crystal  space group  theory  bulk modulus [GPa]  measured
BaRh8Ga6Bi2  P4/nmm  DFT-r2SCAN  107  -
Ta3In2S6  R32  r2SCAN+rVV10  40  -
Li2W2O7  P21/c  DFT-r2SCAN  47  -
Y2PbSnGe2  Pmmn  DFT-r2SCAN  61  -
Al5Ga2RbO2N6  Cmc21  r2SCAN+rVV10  138  -
GaCoTi  P-62m  DFT-r2SCAN  156  -
ScNb3O6  P6322  DFT-r2SCAN  173  -
CsRh4GeSiAs  P4/mmm  DFT-r2SCAN  63  -
Al5Ag3S9  Cc  r2SCAN+rVV10  55  -
aluminium diboride  P6/mmm  DFT-PBEsol  191  bulk modulus 170 GPa
cesium sodium indium chloride  Fm-3m  r2SCAN+rVV10  26  -
lead(II) zirconate  P21/c  DFT-r2SCAN  48  PbZrO3 (Pbam): bulk modulus 102 GPa
WTa4C5  I4/m  DFT-r2SCAN  346  -
KRaZrSbO6  P4/nmm  DFT-r2SCAN  162  -
Mo6Ga2KN9  P-6m2  DFT-r2SCAN  241  -
NiZn2O4  Cmmm  DFT-r2SCAN  172  -
Zn20Ge2Si18AsN39  P1  DFT-r2SCAN  204  -
VAgTeO5  P21/c  r2SCAN+rVV10  58  -
Gd3O(CO3)3(OH)  C2  DFT-r2SCAN  99  -
BeRuTi2  P4/mmm  DFT-r2SCAN  172  -
LiSbTeO6  P-31c  DFT-r2SCAN  73  -
calcium sulphite  P-3  DFT-r2SCAN  60  -
CaCdMn11Al7Si11O44(AsO4)  P1  r2SCAN+U  168  -
CdHgOSe  Pca21  DFT-r2SCAN  61  -